* Sc3In3TiSe8 in R-3m, rhombohedral, Cd_In, site fraction 1/6: r2SCAN lattice parameter a 7.705 Å, c-axis length 22.22 Å, avg. dopant–NN distance (6 neighbors) 2.962 Å, change in average atomic volume -2.174 %
* SrLaAg2Ge2 in P-3m1, trigonal: PBEsol elastic tensor component C33 57.19 GPa, elastic tensor component C44 31.78 GPa, VRH Poisson's ratio 0.286, polycrystalline P-wave velocity 3.810 km s⁻¹, polycrystalline transverse sound velocity 2.087 km s⁻¹, Debye temperature (elastic) 240.8 K
* Pt5Se8Te2 in P3m1, trigonal, neutral V_Pt (site 1 of 5), 45 atoms per supercell, pure elements as reference: LDA (remark: doubtful: it includes the strain energy of another functional's geometry) E_form 2.65 eV
* AuAg4Sn (010) surface in Amm2, orthorhombic, 9.2 Å thin film: HSE06 workfunction 4.35 eV